Simulation summary

Ni12AlSi3 in P4/mmm
functional: DFT-r2SCAN
normalized volume derivative of the magnetic moment, (V/M)(dM/dV): 1.39
bulk modulus (K): 230 GPa

FeO₆OsRb in P312
functional: DFT-HSE06
calculated band gap: 1.68 eV

AgZn2GaAl in P21/m
functional: DFT-r2SCAN
interband contribution to ε_2 at 3 eV: 14
interband contribution to ε_2 at 5 eV: 2.7

C₅H₁₄Cl₂N₂O₃Pt in P1̄
functional: r²SCAN+rVV10
Bader volume averaged over N sites: 8.9 Å3
Bader volume averaged over H sites: 4.9 Å3
Bader volume averaged over Pt sites: 21.0 Å3
Bader volume averaged over C sites: 8.5 Å3
Bader volume averaged over O sites: 16.6 Å3
Bader volume averaged over Cl sites: 29.1 Å3

AuBr₄Li in P2₁/c
functional: r²SCAN+rVV10
cell volume per atom: 26.4 Å³ per atom

NbRu₅Si₂Zr₂ in P4/mbm
functional: DFT-r2SCAN
ħω_p: 2.67 eV
root mean square (RMS) electron velocity on the Fermi surface: 3.04 ×10⁵ m/s
ρ_0λ product: 22.7 ×10⁻¹⁶ Ω m²
ħω_p,min: 0.71 eV
highest plasma frequency ω_p in any direction: 4.51 eV
ρ_0λ along the best axis: 8.19 ×10⁻¹⁶ Ω m²

AgAu₄Ba₅ in P4/mmm
functional: DFT-r2SCAN
spectral width of the hyperbolic regime: 0.00 eV
mean interband ε″ (800–2500 nm): 3.9

MgNb2O6 in C2/m
functional: DFT-r2SCAN
absolute value of eQV_zz/h at the niobium nucleus: 55.9 MHz
Nb NQR frequency ν_NQR (highest line): 9.05 MHz